DFT results

V_In near the a-HfO2/a-In2O3 interface, 3.0 Å into the amorphous In2O3 from interface 1 by HISS (remark: one site in one model; shallow levels aren't counted; includes a wider rearrangement of the stack) => stable charge with the Fermi level at the VBM of amorphous In2O3 3 e, stable charge with the Fermi level at the CBM of amorphous In2O3 -3 e